{"formula": "Ag₃Ba₂Bi₄Pd", "sg": "P4̄m2, #115", "xc": "r2SCAN+rVV10", "average volume of barium atoms by Bader partitioning [Å³]": 28.8, "average volume of palladium atoms by Bader partitioning [Å³]": 24.1, "average volume of silver atoms by Bader partitioning [Å³]": 23.8, "average volume of bismuth atoms by Bader partitioning [Å³]": 32.1}
{"formula": "BiI₂PSr₄", "sg": "P2/m, #10", "xc": "r2SCAN+rVV10", "ΔE_hull [meV per atom]": 29, "cohesive energy per atom [eV atom⁻¹]": 3.65, "ρ_calc [g/cm³]": 4.71, "heat of formation with spin-orbit effects included [eV atom⁻¹]": -1.541}
{"formula": "SrCaAg2Br6", "sg": "R3", "xc": "HSE06 hybrid DFT", "theoretical direct band gap [eV]": 3.43, "theoretical E_gap with SO coupling [eV]": 3.41}
{"formula": "As₄Ba₈H₂O", "sg": "I4/mmm, #139", "xc": "r2SCAN+rVV10", "hole effective mass in the ab plane [mₑ]": 0.38, "hole effective mass along the c axis [mₑ]": 3.1}
{"formula": "Br₆Cs₂LiNi", "sg": "P3̄m1, #164", "xc": "r2SCAN+U+rVV10", "bare plasma frequency ωpl [eV]": 1.09, "square root of the mean-square Fermi velocity [×10⁵ m/s]": 2.29, "resistivity–mean free path product (ρλ) [×10⁻¹⁶ Ω m²]": 99.5, "lowest free-carrier plasma energy [eV]": 0.21, "maximum plasma energy ħω_p [eV]": 1.32, "ρλ along the most favorable axis [×10⁻¹⁶ Ω m²]": 67.6}
{"formula": "Al₇La", "sg": "Fm3̄m, #225", "xc": "r2SCAN meta-GGA", "real part of the dielectric function at 633 nm": -14, "absorptive part ε2 of the complex permittivity for 633 nm light": 33}
{"formula": "Fe₄IrRh₁₅", "sg": "P4/mmm, #123", "xc": "r2SCAN meta-GGA", "DOS at the Fermi level [per eV per atom]": 0.87}
{"formula": "HgLi₂O₂", "sg": "I4/mmm, #139", "xc": "r2SCAN meta-GGA", "number of electrons in occupied 5d states per Hg atom": 9.6, "Hg 5d-band center vs. VBM (occupied states) [eV]": -7.20, "number of electrons in occupied 2p states per O atom": 5.2, "O 2p-band center vs. VBM (occupied states) [eV]": -1.93}
{"formula": "Rh₂RuTa", "sg": "P4/mmm, #123", "xc": "r2SCAN meta-GGA", "imaginary dielectric function ε2 (interband only) at 0.5 eV": 51, "imaginary dielectric function ε2 (interband only) at 0.75 eV": 32, "imaginary dielectric function ε2 (interband only) at 1 eV": 29, "imaginary dielectric function ε2 (interband only) at 1.25 eV": 41, "imaginary dielectric function ε2 (interband only) at 1.5 eV": 32, "imaginary dielectric function ε2 (interband only) at 2 eV": 34}
{"formula": "C₉H₆AuClN₃PS₃", "sg": "P1̄, #2", "xc": "r2SCAN+rVV10", "ΔEf [eV atom⁻¹]": 0.07}
{"formula": "Cs₃PuS₆Sc₂", "sg": "C2/m, #12", "xc": "r2SCAN+rVV10", "magnitude of the Pu spin magnetic moment with spin-orbit coupling [μ_B]": 4.51}
{"formula": "C₁₇H₁₅N₃OS", "sg": "P1̄, #2", "xc": "r2SCAN+rVV10", "density of states effective mass for electrons [mₑ]": 6.7, "electron effective density of states (Nc) at 300 K [cm⁻³]": 4.4e+20, "energy offset of the second conduction band from the first [eV]": 0.13, "effective hole mass [mₑ]": 14, "density-of-states mass md* for holes [mₑ]": 9.6, "effective density of states in the valence band at 300 K [cm⁻³]": 7.5e+20}
{"formula": "Ce2Fe17H3", "sg": "R-3m", "xc": "r2SCAN meta-GGA", "distance between the nearest iron and hydrogen atoms [angstrom]": 1.89, "shortest Fe–Fe bond length [angstrom]": 2.40, "distance between the nearest cerium and hydrogen atoms [angstrom]": 2.50}
{"formula": "Ni₃Y", "sg": "R3̄m, #166", "xc": "r2SCAN meta-GGA", "average Bader charge of Y [e]": 1.58, "average Bader charge of Ni [e]": -0.53}
{"formula": "Mn₃RuSc₂", "sg": "P6₃/mmc, #194", "xc": "r2SCAN meta-GGA", "average Bader charge of Sc [e]": 1.48, "average Bader charge of Mn [e]": -0.37, "average Bader charge of Ru [e]": -1.84}
{"formula": "La2BiN", "sg": "P4/nmm", "xc": "r2SCAN+rVV10", "real part of the dielectric function at 633 nm": 13, "absorptive part ε2 of the complex permittivity for 633 nm light": 7.5}